First-principles data

Formula  Space group  Theory  Hole mass (in the ab plane) [m_e]
KMnRuO6  P312  r2SCAN meta-GGA  45